Al2CS [R3m], -1.2% biaxial strain in the (0001) plane | PBEsol | hole effective mass (harmonic mean over directions): 0.502 m_0 | strain energy per atom: 3.919 meV/atom | average in-plane normal stress (+ tensile, − compressive): -3.453 GPa
B7 In1 N8 [Cmm2], at 2 GPa | r²SCAN+rVV10 | CBM effective mass: 0.79 m_0